Simulation summary

When the (11-20) surface of rhombohedral ordered Mg0.4Cd0.6Te (space group R3m) (4.6 Å thin film) is calculated with HSE06, the ionization energy is 6.1 eV.

We ran r2SCAN on silicon at the arsenic position in rhombohedral ordered Cs1.5Na1.5As (space group R-3m) (1 in every 8 substituted) (remark: doubtful: the cell's symmetry or starting geometry may have kept it from a lower structure) and found that its mean distance from the doped site to its 3 nearest neighbours is 2.952 Å.

We ran PBEsol on the (001) surface of orthorhombic iridium diboride (space group Pmmn) (8.0 Å thin film) and found that its density of states within about 0.2 eV of the Fermi level is 0.402 states/eV per atom.

We ran HSE12 on the (001) surface of tetragonal potassium monouranate (space group I4/mmm) (6.6 Å thin film) and found that its electron affinity is 0.5 eV.

We ran r2SCAN on a (110) film of TiFe2Rh (about 8 Å thick, with Mn for the outermost Fe) (remark: doubtful) and found that its net moment is 1.4 μB/atom.

We ran r2SCAN on silver at the germanium position (site 1 of 3) in trigonal IrGe4 (space group P3121) (1 in every 24 substituted) and found that its density of states within about 0.4 eV of the Fermi level is 0.250 states/eV per atom.

We ran WC on cubic K2PdH6 (space group Fm-3m) and found that its shear modulus (Hill average) is 9.03 GPa, its Young's modulus (Hill average) is 22.91 GPa, its elastic constant C11 is 28.29 GPa, its elastic constant C12 is 10.65 GPa, its elastic constant C44 is 9.17 GPa and its Poisson's ratio (Hill average) is 0.269.

When orthorhombic ordered Cd0.5Hg0.5S (space group Pna21) is calculated with sX-LDA, the calculated band gap is 1.0 eV.

We ran PBEsol on monoclinic TiAg2Cu3Al4 (space group Cm) (remark: without LO-TO splitting) and found that its top optical phonon is 361 cm-1.

We ran PBEsol on sulfur at the nitrogen position (site 5 of 6) in trigonal HfZr4NbN6 (space group P3m1) (1 in every 18 substituted) and found that its substitution energy is 2.0 eV.

We ran HSE06 on trigonal Al3PAsSb (space group P3m1) and found that its calculated widest gap near the Fermi level is 1.089 eV and its calculated gap between filled and empty levels is 1.089 eV.

When rhombohedral SrCa2In4O9 (space group R32) is calculated with SevenNet-0+D3(BJ) (machine-learned potential) (remark: doubtful: the cell and its end members may not have kept one structure), the energy of mixing from Sr3In4O9 and Ca3In4O9 in the R32 structure is 0.191 meV/atom.